Computed values

## PbSe(11-20) surface (space group P63/mmc), 4.2-Å-thick slab
HSE06 hybrid DFT results
electron affinity: 3.40 eV
measured: PbSe (Fm-3m): electron affinity = 4.2 eV

## MgRuNiGa (space group F-43m), (110) surface, 4.2 Å film
HISS results
calculated band gap: 0.00 eV

## RuAl6 (space group Cmcm), Mg_Ru defect, on 1 of 4 sublattice sites
HSE06 hybrid DFT results
substitution energy: 4.91 eV

## Mg2GeSiO6 (space group P21/c), neutral V_Si defect, 40-atom host supercell
r2SCAN meta-GGA results
mean outward shift of the defect site's first shell of neighbours: 0.184 Å
largest shift of a host atom: 0.312 Å

## NbW3S3Se5 (space group Pm), neutral Se vacancy (site 1 of 5), 24-atom cell, from the pure elements
rVV10 results
defect formation energy: 2.27 eV

## Pb5SnTe6 (space group C2/m)
BEEF-vdW results
remark: doubtful: it includes the strain energy of another functional's geometry
energy of formation: -0.40 eV per atom

## PbGaF5 (space group C2/c)
DFT (PBEsol) results
lattice constant a: 9.331 Å
lattice constant b: 6.822 Å
lattice constant c: 7.806 Å
density: 5.471 g/cm³
mean distance to the nearest neighbour: 1.982 Å
β of the conventional cell: 114.7 °

## Li2MnF5 (space group C2/c), neutral V_F defect (next to 2 Li and 1 Mn), 32-atom host supercell
r2SCAN meta-GGA results
net spin moment of the cell: 1 μB
largest spin moment on one atom: 4.221 μB

## ScCuIn(11-20) surface (space group P63/mmc), 4.5-Å-thick slab
BEEF-vdW results
work function: 4.25 eV

## HfAgGe2(100) surface (space group P4/nmm), 7.7-Å-thick slab
r2SCAN+SOC results
remark: doubtful: it includes the strain energy of another functional's geometry
surface energy: 1.56 J/m²

## Mg3BN3 (space group P4/mmm), Ni substituting for B, 1 in 4
HSE06 hybrid DFT results
remark: doubtful: it includes the strain energy of another functional's geometry
substitution energy: 3.15 eV

## Ti4SnPN2 (space group P-6m2), Nb substituting for Ti (site 2 of 2), 1 in 16
r2SCAN meta-GGA results
density of states within about 0.4 eV of the Fermi level: 0.521 states/eV per atom

## CaLa2Zn3 (space group P4/mmm), neutral Zn-on-La antisite, 24-atom cell
r2SCAN meta-GGA results
density of states within about 0.4 eV of the Fermi level: 0.754 states/eV per atom

## Hf2SnSe6, vanadium incorporated on the Sn sublattice in a sheet, on 1 of 4 sublattice sites
HSE06 hybrid DFT results
lattice constant a: 6.528 Å
height between the outermost atoms: 3.155 Å
mean distance from the doped site to its 6 nearest neighbours: 2.552 Å
change in area per atom: -1.564 %

## Cs5Hg19 (space group I4/m), In_Hg defect (4-fold site), on 1 of 19 sublattice sites
DFT (PBEsol) results
substitution energy: 0.40 eV

## NbFeB4 (space group P6/mmm), neutral O_i defect, 24-atom host supercell, chemical potentials taken from the elemental phases
r2SCAN+rVV10 results
defect formation energy: 3.90 eV